DFT results

BaAs (P-6m2) by SCAN -> calculated energy gap 0.50 eV